Computed values

Crystal & System & Theory & Remark & Areal density of contacts between zirconium in the film and tantalum in the electrode [per nm²] & min. contact length (film Zr to electrode Ta) [Å] & Interatomic distance averaged over Zr(film)···Ta(electrode) contacts [Å] \\
\hline
polar o-Hf0.5Zr0.5O2(001) (space group Pca2_1) between TaC(001) electrodes in short circuit & 8 cation planes thick, ordered alloy, rock-salt TaC strained to fit the film, abrupt single-domain model, polarization counted from cubic fluorite, at the interface that the polarization points away from & r2SCAN+rVV10 & not checked against measurements; the electrode is strained by up to 5.3%; the film reconstructed here & 11.4 & 3.30 & 3.51 \\
shorted capacitor of polar (Pca21) Hf0.5Zr0.5O2 (001) on Ti-ended TiN(111) and under Ta-ended TaN(111) & 8 cation planes thick, ordered alloy, rock-salt TiN and rock-salt TaN strained to fit the film, abrupt single-domain model, polarization counted from cubic fluorite, polarized away from the top interface, at the interface that the polarization points away from & r2SCAN+rVV10 & not checked against measurements; an electrode reconstructed; the film became distorted at an interface & 13.9 & 2.97 & 3.44 \\